Simulation summary

crystal, method, remark, E_diss at 0 K [eV]
gas-phase reaction HfF3(NH2)⁻ → HfF2(NH2)⁻ + F, ωB97M-V//ωB97X-D3(BJ), not checked against measurements, 6.17